InCuAg (space group P3m1, No. 156) / LDA / ρ 9.897 g cm⁻³ / mean distance to the closest neighbouring atom 2.657 Å / a-axis length 4.489 Å / length of lattice vector c 5.503 Å / Ag-site bond length averaged over the 14 nearest neighbours 2.940 Å